DFT (PBE) predicts that the (001) face of monoclinic Zr2GeSi3 [C2/m, monoclinic] (film thickness 22.3 Å) has a mean distance to the closest neighbouring atom of 2.578 Å, a slab thickness d between the centres of the outermost atoms of 20.57 Å and a minimum nearest-neighbour distance of 2.375 Å.

MACE-MPA-0 (machine-learned potential) predicts that the (10-10) face of hexagonal AgZn2 intermetallic [P63/mmc, hexagonal] (film thickness 13.1 Å) has a surface formation energy of 0.74 J m⁻².

SevenNet-l3i5 (machine-learned potential) gives monoclinic Ge2Sn3SiN8 [C2, monoclinic] (remark: doubtful: the cell and its end members may not have kept one structure) a ΔH_mix relative to GeSi2N4 (I-42d) and GeSn2N4 (I-42d) of 40.65 meV atom⁻¹.

DFT (PBE) gives the (0001) surface of WMo3 [R-3m] (3.7 Å film) a surface formation energy of 3.11 J m⁻².